Crystal; Space group; Theory; Conduction-band effective mass [m_e]
titanium orthosilicate; F-43m; r2SCAN; 3.84